Calculated properties

Brittle cleavage parallel to the (111) crystallographic plane of magnesium aluminium oxide (Fd-3m) (spinel structure, cut between atomic planes 0.58 Å apart, with Mg outermost on one side and Al on the other) was studied in DFT (r2SCAN) (remark: not checked against measurements; may depend on the slab's thickness), where its unrelaxed work of separation (both surfaces combined) equals 6.99 J/m² and its unrelaxed cleavage energy per broken bond equals 2.46 eV.